Calculations on a free-standing (101) slab of polar orthorhombic (Pca21) ZrO2 with 8 cation layers (polar axis c, with 1 HF taken up on each face per 37 Å² cell) with PBEsol on r2SCAN+rVV10 geometries (remark: not checked against measurements) yield a polymorph energy of the bulk from which the slab was cut, measured from the monoclinic (P21/c) bulk of 52.3 meV per cation.